Simulation summary

Q: What does r²SCAN give for V2MoWO10 (P-4) (remark: doubtful: it includes the strain energy of another functional's geometry)?
A: The ΔE_mix vs. P4/n VMoO5 and P4/n VWO5 is 3.125 meV per atom.